DFT results

We ran r2SCAN+rVV10//rev-vdW-DF2 on the reaction Co(Me-amd)2(g) + 8 N2O(g) → Co(s) + 4 CO2(g) + 4 HCN(g) + 7 H2(g) + 8 N2(g) (Me-amd: N,N'-dimethylacetamidinate) (remark: this method missed its lab check, putting depositions too far uphill) and found that its ΔE_elec of reaction is -11.38 eV, its Δ_rG at 200 °C, p_i = 1 bar for every gas is -22.48 eV, its Δ_rG at 300 °C, p_i = 1 bar for every gas is -24.37 eV and its Δ_rG at 400 °C, p_i = 1 bar for every gas is -26.29 eV.
When an O atom (bonded to 4 In; 3.24 Å from the defect) at an O vacancy holding one H (charge +1; as H on metal; the missing O was bonded to 3 In and 1 Zn; nearest metals Zn at 2.0 Å, In at 2.1 Å, In at 2.2 Å, In at 2.8 Å and In at 3.5 Å) in amorphous oxide of In and Zn in the atomic ratio 2:1 is calculated with LAK on r2SCAN geometries (remark: such values missed their lab check; a learned potential made the glass), the C_Q (e²qQ/h) of ¹⁷O is 2.13 MHz.
We ran HSE06 on r2SCAN geometries on a Zn atom (neighbours O at 1.92, 2.05 and 2.12 Å; H at 1.63 Å; nearest metal Zn at 2.95 Å; 1.63 Å from the defect) at an O vacancy holding one H (charge +1; as H on metal; the missing O was bonded to 4 Zn; nearest metals Zn at 1.8 Å, Zn at 1.9 Å, Zn at 2.6 Å, Zn at 2.7 Å and Zn at 3.1 Å) in amorphous oxide of Ga and Zn in the atomic ratio 1:5 (remark: such values missed their lab check; a learned potential made the glass) and found that its ⁶⁷Zn quadrupolar coupling constant C_Q is 23.1 MHz and its quadrupole asymmetry parameter η is 0.78.
When a Si dangling bond bonded to two Si atoms and one Ge atom near the interface of a HfO2/SiO2 gate stack on strained Si0.75Ge0.25(001), Si0.75Ge0.25 at the in-plane lattice constant of Si (0.4 Å into the Si0.75Ge0.25 from interface 1, the upper (001) face of Si0.75Ge0.25 against SiO2, total charge 0, reaction: Si• + HCl → Si-Cl + H) is calculated with r²SCAN (remark: one path at one site in one model; the released atom ends up bonded, not free; an end point may not be fully relaxed; not checked against measurements), the E_IS relative to neutral DB + HCl(g) is -0.62 eV and the saddle-point energy relative to the neutral dangling bond and HCl at infinite separation is 0.62 eV.